When the (Si_{Ga}–Si_{Ga}) defect complex in monoclinic InGaZnO4 (IGZO) [P2/m] (Ga/Zn row ordering, q = +2, point group Ci, close to C2h) is calculated with RPBE at r²SCAN's lattice, the average distance between the other silicon atom of the defect pair and 4 neighboring oxygen atoms is 1.658 Å and the ⟨d(Si–O)⟩ over 4 O neighbors of one of the defect's two Si atoms is 1.658 Å.